First-principles data

Cu9 Ge4 Sr1 [I4/mcm, No. 140]; r2SCAN, from the optical spectrum; free-carrier plasma frequency ωp 3.40 eV
Sn2Te [Cmcm]; optB86b-vdW; calculated energy gap 0.0 eV